DFT results

| Crystal | Space group | Case | Method | Remark | Result |
|---|---|---|---|---|---|
| Mg₄PdZn₂ | R3̄m, rhombohedral | - | r²SCAN | - | mean atomic volume 18 Å^3/atom |
| Hf4N3 | C2/m | - | PBEsol | without LO-TO splitting | highest optical phonon frequency at Γ 569 cm⁻¹ |
| Ba₃Fe₂CuO₈ | Pmmm, orthorhombic | - | r2SCAN-L | - | density of states within about 0.4 eV of the Fermi energy 0.252 states/eV per atom; spin polarisation near the Fermi level -20.96 %; largest local spin magnetic moment μ_spin 3.141 μB |
| Hg₆S₄SeTe | P3m1, trigonal | uniaxial strain ε = -3% along [112̄0] | Stillinger-Weber (force field) | - | strain energy 4.252 meV per atom; uniaxial stress (tension positive) -1.707 GPa |
| SrCu₂GeSe₄ | I4̄2m, tetragonal | - | SevenNet-l3i5 (machine-learned potential) | - | lowest optical phonon frequency at Γ (imaginary shown as negative) 29.55 cm⁻¹ |
| ZrFeCoIn | F4̄3m, cubic | - | PBEsol | - | density ρ 9.069 g/cm3; average nearest-neighbour interatomic distance 2.672 Å; unit-cell edge length a 6.171 Å; avg. NN distance at the Zr site (8 neighbors) 2.672 Å |
| Rb₂TaSBr₅ | I4mm, tetragonal | - | HSE06 | - | computed VBM–CBM gap 2.9 eV |
| Nb₂ReS₄Se₂ | P3m1, trigonal | - | rVV10 | doubtful | spin polarisation near the Fermi level 1.54 % |